Calculated properties

We ran r2SCAN + SOC on Tl4BrCl3 [Pmmm] and found that its energy separation of the spin-split valence bands is 0.00 meV, its valence-band spin-splitting coefficient α is 0.00 eV Å, its spin splitting ΔCB is 0.00 meV and its coefficient α of the linear-in-k spin splitting in the conduction band is 0.00 eV Å.
We ran HSE06 on VNaIO6 [#149] and found that its highest V on-site moment magnitude within atom-centered spheres is 0.78 μ_B.
We ran r2SCAN+rVV10 on C24H26Co [#2] and found that its mean Bader atomic volume of cobalt is 11.0 Å^3, its mean Bader atomic volume of carbon is 10.1 Å^3 and its mean Bader atomic volume of hydrogen is 7.3 Å^3.
When Hf5Ga2N3 [#166] is calculated with r2SCAN, the compression modulus is 186 GPa.
When Cs3Ag2PbBr9 [P-3m1] is calculated with r2SCAN+rVV10, the small-sphere absorption in water over the 400–700 nm range is 7.0 μm²/μm³ and the small-sphere absorption in water over the 700–1350 nm range is 24 μm²/μm³.
We ran r2SCAN+rVV10 on C5H3CoN8NaO2 [#15] and found that its electron band mass is 37.00 m_0.
When CoTi3V2P6O24 [#1] is calculated with r2SCAN+U, the convex hull distance ΔE_hull is 27 meV per atom and the crystallographic density Dx is 3.31 g/cm^3.
We ran r2SCAN+U on BaCuO2 (barium cuprate) [#194] and found that its total magnetic moment per atom is 0.00 μB per atom.